According to r²SCAN, a Ru dopant on a Ga site (Ru_Ga) in GaN (in the q = +1 charge state) (remark: such values missed their lab check, which had only other elements) has a Ga 2p BE(defective) − BE(pristine), initial state only, 5-atom mean for the lower-valued of 2 kinds of site at 3.2 Å from the defect centre of 0.45 eV and a mean Ga 2p BE shift vs. defect-free bulk in the initial-state approximation (5 atoms 3.2 Å from the defect centre, higher-valued of 2 groups at this distance) of 0.47 eV.